Simulation summary

gas-phase abstraction by atomic O from Cu(iPr-amd), giving Cu(CH3CH(CH3)NC(CH3)NC(CH3)CH3) and OH, iPr-amd: N,N'-diisopropylacetamidinate by ωB97X-D3(BJ) -> Hirshfeld charge q(Cu) in the first product 0.34 e, distance between the newly bonded O and H atoms in the second product 0.98 Å, Mayer bond order of the second product's new oxygen–hydrogen bond 0.99, O Hirshfeld charge (product 2) -0.17 e